Simulation summary

According to optB88-vdW on rev-vdW-DF2 geometries, an ordered monolayer of the phosphonic acid C11H23O3P (R-PO(OH)2 → RPO3H* + ½ H2, R = undec-10-enyl) on Ir(111) (clean surface) (molecules packed at 3.93 per nm², 1 to a cell) (remark: not checked against measurements; noisy by about 0.05 eV) has a substrate workfunction (WF) before SAM deposition of 5.77 eV. According to optB88-vdW on rev-vdW-DF2 geometries, an ordered monolayer of the alcohol C4H10O (R-OH → RO* + ½ H2, R = butyl) on bare Al(111) (3.63 molecules per nm², 1 per cell) (remark: not checked against measurements; noisy by about 0.05 eV) has a substrate workfunction (WF) before SAM deposition of 4.23 eV.